Computed values

At the LDA level, TiBi2 (Fddd) shows a density of states within about 0.4 eV of the Fermi level of 0.557 states/eV per atom.
According to HSE06, a neutral N vacancy (site 2 of 4) in W2N3 (Cm) (30-atom cell) has a density of states within about 0.4 eV of the Fermi level of 0.135 states/eV per atom.
According to r2SCAN, neutral Ge on the Cu site (Ge_{Cu}) in TaCuGe2 (P4/nmm) (32-atom cell) has a density of states within about 0.4 eV of the Fermi level of 0.323 states/eV per atom.
At the r²SCAN+rVV10 level, CoCuInBi (Pmn2_1) shows a density of states within about 0.4 eV of the Fermi level of 0.590 states/eV per atom.
At the r2SCAN level, Cu substituting for Ni (site 2 of 4) in PdNi7 (P4/mmm) (7.14% Cu) shows a density of states within about 0.4 eV of the Fermi level of 1.158 states/eV per atom, a spin polarisation near the Fermi level of -71.93 %, a net spin moment of the cell of 9.776 μB and a largest spin moment on one atom of 0.828 μB.
According to LDA, Pb substituting for Al in YGaAl2 (P4/mmm) (1 in 16) has a density of states within about 0.4 eV of the Fermi level of 0.369 states/eV per atom.
At the r2SCAN level, a neutral vacant Sr site (Va_{Sr}) in SrPd2In (P6_3/mmc) (32-atom cell) shows a density of states within about 0.4 eV of the Fermi level of 0.418 states/eV per atom.
At the optPBE-vdW level, neutral W on the Al site (W_{Al}) (site 2 of 4) in WMoPtAl9 (P312) (36-atom cell) shows a density of states within about 0.4 eV of the Fermi level of 0.514 states/eV per atom.
At the AM05 level, ZrRhCuSi2 (I-4m2) shows a density of states within about 0.4 eV of the Fermi level of 0.489 states/eV per atom.
According to SOGGA, Sr3Ag2Fe2O5S2 (I4/mmm) (remark: not the ground state) has a density of states within about 0.4 eV of the Fermi level of 0.303 states/eV per atom, a spin polarisation near the Fermi level of -23.77 % and a largest spin moment on one atom of 3.298 μB.
According to r2SCAN, a Pt-for-Ga substitution (Pt_{Ga}) in MnGaGe (P4/nmm) (1 in 8) has a density of states within about 0.4 eV of the Fermi level of 0.445 states/eV per atom, a spin polarisation near the Fermi level of 7.11 %, a net spin moment of the cell of 19.41 μB and a largest spin moment on one atom of 2.714 μB.
At the r²SCAN+SOC level, a neutral N self-interstitial (N_{i}) in Zr4InGeN2 (P-6m2) (32-atom cell) shows a density of states within about 0.4 eV of the Fermi level of 0.399 states/eV per atom.
At the r²SCAN+SOC level, a Ga-for-Al substitution (Ga_{Al}) (site 1 of 5) in MgLa2Al7 (P-4m2) (1 in 28) shows a density of states within about 0.4 eV of the Fermi level of 0.439 states/eV per atom.
At the r2SCAN level, a neutral B interstitial defect (B_{i}) in MgZrPd (P31m) (27-atom cell) (remark: doubtful: the average over energy may be far from the value at the Fermi level itself, and can even change the other way) shows a density of states within about 0.4 eV of the Fermi level of 0.720 states/eV per atom.
According to PBEsol, Pt10NiPd (Cm) has a density of states within about 0.4 eV of the Fermi level of 1.622 states/eV per atom, a spin polarisation near the Fermi level of -13.03 %, a shear modulus (Hill average) of 65.63 GPa, a Young's modulus (Hill average) of 182.1 GPa, a highest zone-centre vibration of the computed cell of 202.5 cm⁻¹ and a largest spin moment on one atom of 0.844 μB.
According to WC, a B-for-C substitution (B_{C}) (site 2 of 2) in Ta4AuC3 (P6_3/mmc) (16.7% B) has a density of states within about 0.4 eV of the Fermi level of 0.405 states/eV per atom.